## C11H10Cl4N2Pd (#2)
r2SCAN+rVV10 results
electrons per atom (filled shells, C 2p): 2.8
band centre from the valence band top (filled shells, C 2p): -5.32 eV
electrons per atom (filled shells, Cl 3p): 5.3
band centre from the valence band top (filled shells, Cl 3p): -2.19 eV

## Ag2InGa2 (#194)
r²SCAN results
electrons per atom (filled shells, Ag 4d): 9.7
band centre from the Fermi level (filled shells, Ag 4d): -5.52 eV
electrons per atom (filled shells, In 5s): 1.4
band centre from the Fermi level (filled shells, In 5s): -5.23 eV
electrons per atom (filled shells, In 5p): 2.0
band centre from the Fermi level (filled shells, In 5p): -3.06 eV

## Li4Fe3Sb(PO4)4 (#1)
r2SCAN+U results
electrons per atom (filled shells, Fe 3d): 6.2
band centre from the valence band top (filled shells, Fe 3d): -3.49 eV
electrons per atom (filled shells, Sb 5s): 1.8
band centre from the valence band top (filled shells, Sb 5s): -7.57 eV
electrons per atom (filled shells, Sb 5p): 1.9
band centre from the valence band top (filled shells, Sb 5p): -3.53 eV

## Ba2AcNbO6 (#148)
r²SCAN results
electrons per atom (filled shells, Ba 5p): 5.9
band centre from the valence band top (filled shells, Ba 5p): -10.81 eV
electrons per atom (filled shells, Ac 6d): 1.3
band centre from the valence band top (filled shells, Ac 6d): -2.15 eV
electrons per atom (filled shells, Ac 5f): 0.6
band centre from the valence band top (filled shells, Ac 5f): -1.72 eV

## Zr3Pt2AuZn3 (P-62m)
r²SCAN results
electrons per atom (filled shells, Zr 4d): 3.2
band centre from the Fermi level (filled shells, Zr 4d): -2.53 eV
electrons per atom (filled shells, Pt 5d): 8.9
band centre from the Fermi level (filled shells, Pt 5d): -4.11 eV
electrons per atom (filled shells, Au 5d): 9.6
band centre from the Fermi level (filled shells, Au 5d): -5.33 eV

## Ag3CdCl8 (#12)
r2SCAN+rVV10 results
electrons per atom (filled shells, Ag 4d): 9.5
band centre from the Fermi level (filled shells, Ag 4d): -3.51 eV
electrons per atom (filled shells, Cd 4d): 10
band centre from the Fermi level (filled shells, Cd 4d): -7.45 eV
electrons per atom (filled shells, Cl 3p): 5.5
band centre from the Fermi level (filled shells, Cl 3p): -2.67 eV

## NiFe2Te2 (#72)
r2SCAN+rVV10 results
electrons per atom (filled shells, Ni 3d): 8.9
band centre from the Fermi level (filled shells, Ni 3d): -2.14 eV
electrons per atom (filled shells, Fe 3d): 6.7
band centre from the Fermi level (filled shells, Fe 3d): -3.24 eV
electrons per atom (filled shells, Te 5s): 1.9
band centre from the Fermi level (filled shells, Te 5s): -12.13 eV

## Y4Co3Al16 (#123)
r²SCAN results
electrons per atom (filled shells, Y 4d): 2.6
band centre from the Fermi level (filled shells, Y 4d): -2.53 eV
electrons per atom (filled shells, Co 3d): 8.1
band centre from the Fermi level (filled shells, Co 3d): -1.81 eV
electrons per atom (filled shells, Al 3p): 2.1
band centre from the Fermi level (filled shells, Al 3p): -3.26 eV

## Ti4CSb2P (#164)
r²SCAN results
electrons per atom (filled shells, Ti 3d): 3.0
band centre from the Fermi level (filled shells, Ti 3d): -2.31 eV
electrons per atom (filled shells, C 2p): 3.4
band centre from the Fermi level (filled shells, C 2p): -3.18 eV
electrons per atom (filled shells, Sb 5s): 1.6
band centre from the Fermi level (filled shells, Sb 5s): -9.86 eV

## C13H12CuN2O8 (#2)
r2SCAN+rVV10 results
electrons per atom (filled shells, N 2p): 3.4
band centre from the valence band top (filled shells, N 2p): -5.10 eV
electrons per atom (filled shells, H 1s): 0.5
band centre from the valence band top (filled shells, H 1s): -6.41 eV
electrons per atom (filled shells, Cu 3d): 9.2
band centre from the valence band top (filled shells, Cu 3d): -2.03 eV

## Cs3PrAc2Se6 (#12)
r2SCAN+rVV10 results
electrons per atom (filled shells, Se 4p): 4.8
band centre from the valence band top (filled shells, Se 4p): -0.96 eV

## MgCoCl4·8H2O (P-1)
r2SCAN+U+rVV10 results
electrons per atom (filled shells, Cl 3p): 5.6
band centre from the valence band top (filled shells, Cl 3p): -1.39 eV